DFT results

Q: What does MACE-MPA-0 (machine-learned potential) give for a neutral copper vacancy in PdCu2 [I4/mmm] (27-atom host supercell, Pd-rich regime)?
A: The defect formation enthalpy ΔHf is 0.90 eV.

Task: estimate the PBEsol result for a neutral germanium vacancy (site 13 of 13) in ordered Sn0.5Ge6.5C [Cm] (48-atom supercell) (remark: doubtful: a label or description may not fit the structure that was computed).
Answer: average DOS within approximately ±0.4 eV of the Fermi level 0.188 states/eV per atom

Q: What does PBEsol give for neutral germanium on the arsenic site in La4GeAsS2 [P2/m] (relative to the pure elements, supercell of 32 atoms)?
A: The defect formation enthalpy ΔHf is 1.68 eV.

Q: What does PBEsol give for a (100) film of NiAu2In (about 8 Å thick ({110} on the underlying tetragonal axes), with Ag for the outermost In)?
A: The work function is 4.86 eV.

Task: estimate the HISS result for ordered Ta0.5Nb2.5In [I4/mmm].
Answer: average DOS within approximately ±0.4 eV of the Fermi level 0.422 states/eV per atom and alloy formation enthalpy from the P4/mmm parent compounds Ta3In and Nb3In -3.589 meV/atom

Task: estimate the HISS result for a (100) slab of Ti2Pd2In [P4/mbm] (11.0 Å thick).
Answer: average DOS within approximately ±0.2 eV of the Fermi level 0.501 states/eV per atom

Q: What does HSEsol give for a two-dimensional (2D) nanosheet of HfTi2Se6 [P-31m] (2 ML)?
A: The calculated bandgap energy is 0.37 eV.

Task: estimate the HISS result for a (11-20) slab of Ga4BAs4Sb [R3m] (7.9 Å thick) (remark: doubtful: it includes the strain energy of another functional's geometry).
Answer: surface energy γ 0.48 J/m2